DFT results

rev-vdW-DF2 run on CH3C(O)O adsorbed on Cu(111) finished: d_min(O–Cu), adsorbate O to surface Cu = 1.98 angstrom, d_max(C-H) within the adsorbate = 1.10 angstrom, C-C bond length of the adsorbed species = 1.51 angstrom, length of the C–O bond in the adsorbed state = 1.27 angstrom